DFT results

compound, space group, system, method, remark, result
Sr2Sb, I4/mmm, "Ga substituting for Sb, 1 in 10", DFT-LDA, -, net magnetic moment of the simulation cell (spin only) 0.000 μ_B; largest on-site spin moment 0.000 μ_B
TaKO3, R-3, "V(K)^0, 40-atom supercell", r2SCAN meta-GGA, -, net magnetic moment of the simulation cell (spin only) 0.998 μ_B; largest on-site spin moment 0.143 μ_B
KFeTi2O6, C2/c, "F substituting for O (site 3 of 3), 1 in 24", LDA+U, not the ground state, net magnetic moment of the simulation cell (spin only) 19 μ_B; largest on-site spin moment 4.085 μ_B
AgAlS2, P3m1, "Bi substituting for Ag, 1 in 9", DFT (PBEsol), "doubtful: the moment doesn't fit the electron count, so bands are partly filled on this k-mesh", net magnetic moment of the simulation cell (spin only) 1.402 μ_B; largest on-site spin moment 0.225 μ_B
MgBaAsF, P4/nmm, "Ge(As), site fraction 1/8", DFT (PBEsol), doubtful, net magnetic moment of the simulation cell (spin only) 0.333 μ_B; largest on-site spin moment 0.096 μ_B
Al3InP2As2, Pm, "P(i)^0, 32-atom supercell", WC, doubtful, net magnetic moment of the simulation cell (spin only) 0.333 μ_B; largest on-site spin moment 0.093 μ_B
Li2ScMnSe4, P2/m, "neutral Mn vacancy, 32-atom cell", HSE12s, -, net magnetic moment of the simulation cell (spin only) 9 μ_B; largest on-site spin moment 4.276 μ_B
Cd2HgTe3, C2, "V substituting for Cd, 12.5% V", r2SCAN meta-GGA, -, net magnetic moment of the simulation cell (spin only) 3.002 μ_B; largest on-site spin moment 2.558 μ_B
orthorhombic Ba2SiO4, Pnma, "Nb(Si), site fraction 1/4", DFT (PBEsol), -, net magnetic moment of the simulation cell (spin only) 1 μ_B
CrLi2F6, P4_2/mnm, "Zn(Li), site fraction 1/8", r2SCAN+rVV10, -, net magnetic moment of the simulation cell (spin only) 9 μ_B; largest on-site spin moment 2.075 μ_B
Zr2N2O, I4/mmm, "Zr(i)^0, 25-atom supercell", r2SCAN+D3(BJ), "doubtful: the moment doesn't fit the electron count, so bands are partly filled on this k-mesh", net magnetic moment of the simulation cell (spin only) 1.778 μ_B; largest on-site spin moment 0.525 μ_B
ε-FeSi, P213, "Ir substituting for Si, 25% Ir", r2SCAN+SOC, -, net magnetic moment of the simulation cell (spin only) 8.932 μ_B; largest on-site spin moment 2.318 μ_B; highest atom-resolved orbital moment mL in absolute value 0.092 μ_B
Ni3Pt4Hf, C2/m, -, DFT (PBEsol), doubtful, net magnetic moment of the simulation cell (spin only) 4.937 μ_B
Sr4Te3, R-3m, "Te(i)^0, 28-atom supercell", TASK, doubtful, net magnetic moment of the simulation cell (spin only) 0.192 μ_B; largest on-site spin moment 0.005 μ_B
La2BaS4, Cmcm, "F(i)^0, 28-atom supercell", r2SCAN+D4, "doubtful: the moment doesn't fit the electron count, so bands are partly filled on this k-mesh", net magnetic moment of the simulation cell (spin only) 0.860 μ_B; largest on-site spin moment 0.132 μ_B
CuSiO3, Pmma, "Zn substituting for Cu, 1 in 8", r2SCAN-L, not the ground state, net magnetic moment of the simulation cell (spin only) 7 μ_B; largest on-site spin moment 0.670 μ_B
RhYSr3O6, R-3c, "Eu(Y), site fraction 1/4", DFT (PBEsol), -, net magnetic moment of the simulation cell (spin only) 6 μ_B; largest on-site spin moment 6.146 μ_B
AgBC4N4, P-43m, "Re(Ag), site fraction 1/4", DFT (PBEsol), -, net magnetic moment of the simulation cell (spin only) 2 μ_B; largest on-site spin moment 0.477 μ_B
CrCu2Se4, I-42m, "Cr(Cu)^0, 35-atom supercell", LDA+U, -, net magnetic moment of the simulation cell (spin only) 5.001 μ_B; largest on-site spin moment 3.226 μ_B
Al2Ga2PAs3, Pmm2, "H(i)^0, 32-atom supercell", r2SCAN+D3(BJ)-ATM, -, net magnetic moment of the simulation cell (spin only) 0.979 μ_B; largest on-site spin moment 0.080 μ_B
CuCNS, P63mc, "Rh substituting for Cu, 5.56% Rh", PBEsol+SOC, -, net magnetic moment of the simulation cell (spin only) 1.988 μ_B; largest on-site spin moment 1.031 μ_B; highest atom-resolved orbital moment mL in absolute value 0.196 μ_B
LaCO, C2/m, "P(C), site fraction 1/8", r2SCAN+D3(BJ)-ATM, -, net magnetic moment of the simulation cell (spin only) 1 μ_B; largest on-site spin moment 0.212 μ_B
SeO2, Pmc2_1, "Au(Se) (site 2 of 2), site fraction 1/8", r2SCAN+rVV10, -, net magnetic moment of the simulation cell (spin only) 1 μ_B; largest on-site spin moment 0.351 μ_B
orthorhombic FeSi2, -, "Co(Fe) (site 2 of 2), site fraction 1/8", HSE06 hybrid DFT, -, net magnetic moment of the simulation cell (spin only) 1 μ_B
PdSe6Cl2, P2_1/c, "P(Se) (site 1 of 3), site fraction 1/24", r2SCAN meta-GGA, -, net magnetic moment of the simulation cell (spin only) 1 μ_B; largest on-site spin moment 0.385 μ_B
CrHgF6, R-3, "V(Cr)^0, 32-atom supercell", LDA+U, -, net magnetic moment of the simulation cell (spin only) 2 μ_B; largest on-site spin moment 1.130 μ_B
CrBaS2, P4/nmm, "Cu(Cr), site fraction 1/8", r2SCAN+rVV10, -, net magnetic moment of the simulation cell (spin only) 3.047 μ_B; largest on-site spin moment 3.358 μ_B
CoTeBr, Cm, "Cl substituting for Te, 1 in 12", r2SCAN+rVV10, -, net magnetic moment of the simulation cell (spin only) 7 μ_B; largest on-site spin moment 2.283 μ_B
ordered MgSe0.5Te0.5, R3m, "Bi(Se), site fraction 1/16", rev-vdW-DF2, -, net magnetic moment of the simulation cell (spin only) 1.005 μ_B; largest on-site spin moment 0.294 μ_B
4H-SiC, -, "Nb(Si) (site 1 of 2), site fraction 1/16", DFT (PBEsol), "doubtful: the moment doesn't fit the electron count, so bands are partly filled on this k-mesh", net magnetic moment of the simulation cell (spin only) 0.873 μ_B; largest on-site spin moment 0.466 μ_B
thortveitite (Sc2Si2O7), C2/m, "Nb substituting for Sc, 1 in 6", DFT (PBEsol), -, net magnetic moment of the simulation cell (spin only) 2 μ_B; largest on-site spin moment 1.084 μ_B
Zn3MgSSe3, Cm, "Cu(Mg), site fraction 1/4", DFT (PBEsol), doubtful, net magnetic moment of the simulation cell (spin only) 0.473 μ_B; largest on-site spin moment 0.147 μ_B